Computed values

According to DFT (r2SCAN), monoclinic double perovskite Sr2YbNbO6 (T = 600 K) has a median free path (heat carriers) of 11 nm, a median speed (heat carriers) of 2.8 km/s and a median lifetime (heat carriers) of 3.5 ps.
At the DFT (r2SCAN) level, MoO3 (space group Pna21) shows a largest Pockels coefficient of 32.1 pm/V, a largest n3r of 547 pm/V and a largest n3r over the permittivity along the field of 8.17 pm/V.
According to HSE06 + spin-orbit coupling, TaAs2 (space group C2/m) has a undoped carriers of each sign (300 K) of 2.8e+19 per cm³, a undoped carriers of each sign (600 K) of 6.9e+19 per cm³ and a undoped carriers of each sign (900 K) of 1.2e+20 per cm³.
According to r2SCAN and r2SCAN+rVV10, P2TeO6F2 (space group P-3) (remark: has imaginary modes) has an electronic permittivity of 2.99, a refractive index of 1.73, a birefringence of 0.197, a reflectance below the gap of 0.071, an electronic polarisability of 14.7 Å³ per formula unit and a highest polar longitudinal frequency of 1182 cm-1.
According to HSE06 + spin-orbit coupling, p-type carriers in BaTi2O5 (space group Pnma) (remark: The holes are so heavy that they may hop rather than move in bands, which the calculation assumes) has a highest power factor over relaxation time (300 K) of 15 ×10¹⁰ W/(m K² s), a highest power factor over relaxation time (600 K) of 21 ×10¹⁰ W/(m K² s) and a highest power factor over relaxation time (900 K) of 24 ×10¹⁰ W/(m K² s).
At the r2SCAN+rVV10 level, Ba3UVS6 (space group R-3c) (T = 300 K) shows a frequency below which heat is carried in 100 nm grains (50%) of 47 cm-1 and a frequency below which heat is carried in 100 nm grains (90%) of 117 cm-1.
At the DFT (r2SCAN) level, LiZnPS4 (space group I-4) shows a nearest neighbours (P–S) of 2.05 Å, a nearest neighbours (Zn–S) of 2.34 Å and a nearest neighbours (Li–S) of 2.43 Å.
At the DFT (r2SCAN) level, In6WO12 (space group R-3) shows a strongest Raman line of 819 cm-1, a strongest Raman line percent of area of 24, a strongest Raman line efficiency of 200 ×10⁻⁹ per cm per sr, a total Raman efficiency of 840 ×10⁻⁹ per cm per sr and a mean electronic permittivity of 4.82.
According to r2SCAN+rVV10 and r2SCAN, MgGa2Te3Se (space group P1) (remark: signs depend on the cell's orientation) has a piezoelectric stress coefficient (e31) of -0.01 C/m², a piezoelectric stress coefficient (e32) of -0.02 C/m², a piezoelectric stress coefficient (e33) of -0.01 C/m², a piezoelectric stress coefficient (e34) of 0.03 C/m², a piezoelectric stress coefficient (e35) of 0.02 C/m² and a piezoelectric stress coefficient (e36) of -0.12 C/m².
According to r2SCAN + spin-orbit coupling, AgIn2SbTe2 (space group Cmc21) (remark: The undoped crystal's own electrons and holes change the coefficient by 10 μV/K or more up to 10¹⁸ per cm³ at 300 K, up to 10¹⁹ at 600 K and up to 10²⁰ at 900 K, and the second set's often at heavier doping and lower temperature too. Those values, of which some even have their sign reversed, hang on the gap, and on giving electrons and holes the same relaxation time. r2SCAN usually makes a gap too narrow. HSE06 gives these bands a gap of 0.35 eV) has a undoped Seebeck coefficient with scattering by density of states (300 K) of -309 μV/K, a undoped Seebeck coefficient with scattering by density of states (600 K) of -155 μV/K and a undoped Seebeck coefficient with scattering by density of states (900 K) of -112 μV/K.
At the DFT (r2SCAN) level, Sr2Zn2O2TeSe (space group P3m1) shows a volume of 22.0 Å³ per atom.
According to DFT (r2SCAN), Ag2MnS3 (space group Cc) has a mean on site force constant (Ag) of 55 N/m, a mean on site force constant (Mn) of 173 N/m and a mean on site force constant (S) of 101 N/m.
At the r2SCAN+U level, CoSi(BO3)2 (space group R-3) (at 600 K) shows a lattice thermal conductivity of 9.8 W/(m K), an isotopically pure lattice thermal conductivity of 9.9 W/(m K), a lattice thermal conductivity in 100 nm grains of 7.6 W/(m K), a lattice thermal diffusivity of 2.4 mm²/s, an isochoric heat capacity of 4.13 MJ/(m³ K) and a heat capacity weighted anharmonic linewidth percent of frequency of 1.8.
According to r2SCAN+rVV10, Y4GeTe4 (space group C2/m) (T = 300 K) has a median free path (heat carriers) of 46 nm, a median speed (heat carriers) of 1.9 km/s and a median lifetime (heat carriers) of 22 ps.
According to DFT (r2SCAN), Co3In2S2 (space group R-3m) has a mean phonon frequency (Co) of 210 cm-1, a mean phonon frequency (In) of 108 cm-1 and a mean phonon frequency (S) of 301 cm-1.
At the HSE06 + spin-orbit coupling level, electrons in the conduction band of Sc2Te3 (space group Fddd) shows a Seebeck coefficient at 300 K (doping 1e+18 per cm³) of -479 μV/K, a Seebeck coefficient at 300 K (doping 1e+19 per cm³) of -294 μV/K, a Seebeck coefficient at 300 K (doping 1e+20 per cm³) of -120 μV/K and a Seebeck coefficient at 300 K (doping 1e+21 per cm³) of -30 μV/K.